| formula | symmetry | case | method | remark | result |
|---|---|---|---|---|---|
| trigonal Pd₂SnSe₃ | P3̄ | neutral Pd vacancy (V_Pd) (next to 4 Se and 2 Sn), 36-atom cell | HSE06 | - | density of states within about 0.4 eV of the Fermi level 0.288 states/eV per atom |
| FeB-type LaSi | - | (001)-oriented surface, 12.0 Å film | PBEsol | - | surface energy 1.22 J/m2 |
| CsRbO2Cl | Cm | (010) surface, 9.7 Å film | HSE06 | doubtful | theoretical smallest direct gap 0.318 eV |
| monoclinic ordered Ga₀.₅Al₀.₅As | Pm | neutral Ga self-interstitial (Gaᵢ), 48-atom cell | HSE06 | - | theoretical widest gap near the Fermi level 1.496 eV; theoretical gap between filled and empty levels 0.000 eV |
| tetragonal MgBi₂O₆ | P4₂/mnm | Pb incorporated on the Bi sublattice (Pb_Bi), 1 in 8 | PBEsol | - | substitution energy 1.66 eV |
| hexagonal Cr₄AuGeC₂ | P6̄m2 | Sb incorporated on the Cr sublattice (Sb_Cr) (site 2 of 2), 1 in 16 | PBEsol | doubtful | substitution energy 2.94 eV |
| monoclinic Ir₂Ga₉ | Pc | Si incorporated on the Ga sublattice (Si_Ga) (site 4 of 9), 1 in 36 | r2SCAN | - | lattice constant a 6.431 Å; lattice constant b 6.396 Å; lattice constant c 8.743 Å; mean distance from the doped site to its 12 nearest neighbours 2.881 Å; change in volume per atom -0.458 % |
| monoclinic NaSnF₂Cl | P2₁/m | (001)-oriented surface, 7.7 Å film | PBEsol | - | theoretical band gap 3.55 eV |
| trigonal CaSnTeO₆ | P312 | (112̄0)-oriented surface, 10.6 Å film | HISS | - | theoretical smallest direct gap 4.131 eV |
| rhombohedral In₄GaTe₃Se₂ | R3̄m | - | PBEsol | - | bulk modulus 53 GPa |
| tetragonal TiAg₂Al | P4/mmm | (110)-oriented surface, 4.2 Å film | r2SCAN | - | magnetic moment 0.41 μB/atom |
| hexagonal Yb₃AuIn₃Ge₂ | P6̄2m | (101̄0)-oriented surface, 18.9 Å film | r2SCAN | doubtful | density of states within about 0.2 eV of the Fermi level 2.910 states/eV per atom |